Formula, Space group, Case, Functional, Remark, Formation energy [eV]
nickel disilicide, Fm-3m, "neutral Vac_Ni, referenced to elemental Ni", r²SCAN, not checked against measurements, 2.50